* ordered In<sub>0.75</sub>Al<sub>0.25</sub>As (space group P-43m, No. 215), gadolinium incorporated on the aluminum sublattice, atomically ordered alloy, growth limit most favourable to defect formation, gadolinium and aluminum chemical potentials of -2.92 and -0.49 eV, respectively, measured from the elements: r²SCAN+rVV10 with HSE06 band edges (remark: the guest's 4f shell is frozen; not checked against measurements) ΔE<sub>f</sub>(q = 0) with the Fermi energy at the VBM 1.73 eV, formation energy ΔE<sub>f</sub> with the Fermi level at the center of the bandgap 1.73 eV
* Ga3AlP4 (space group P-43m), Mg on Ga's site, an ordered alloy, in the growth that favours it most, with chemical potentials relative to the elements of -1.25 eV for Mg and -0.86 eV for Ga: r²SCAN with HSE06 band edges + a hydrogenic model with r²SCAN's band mass (remark: not checked against measurements) ΔE<sub>f</sub>(q = 0) with the Fermi energy at the VBM 1.58 eV
* BiSbTe<sub>3</sub> (space group P2/m, No. 10), molybdenum incorporated on the bismuth sublattice, atomically ordered alloy, growth limit most favourable to defect formation, molybdenum and bismuth chemical potentials of -0.48 and -0.34 eV, respectively, measured from the elements: r²SCAN+rVV10 with HSE06 band edges (remark: an unsure finite-size correction; the defect may not keep this charge in a larger cell; not checked against measurements) ΔE<sub>f</sub>(q = +2) with the Fermi energy at the VBM 1.23 eV, ΔE<sub>f</sub>(q = +1) with the Fermi energy at the VBM 1.14 eV
* zinc-blende CdTe (space group F-43m), Ba on Cd's site, in the growth that favours it most, with chemical potentials relative to the elements of -3.2 eV for Ba and 0 eV for Cd: r²SCAN+rVV10 with HSE06 band edges (remark: not converged with the cell's size; not checked against measurements) ΔE<sub>f</sub>(q = +1) with the Fermi energy at the VBM 1.37 eV, ΔE<sub>f</sub>(q = 0) with the Fermi energy at the VBM 1.49 eV, formation energy ΔE<sub>f</sub> with the Fermi level at the center of the bandgap 1.49 eV